KSc17Se25 (Cm) was studied in r2SCAN, where its theoretical energy band gap equals 0.0 eV.

Within r2SCAN+rVV10, Zr6VBr11 (P-1) is found to have a modulus of rigidity (G) of 15 GPa and a Young's modulus E of 36 GPa.

BaCu2SiS4 (I-42m) was studied in r2SCAN, where its theoretical min. direct gap equals 1.65 eV.

Sc15As8 (P-4m2) was studied in r2SCAN, where its γ (most stable face and termination) equals 0.97 J m-2 and its WF of the most easily formed facet in its most stable termination equals 4.05 eV.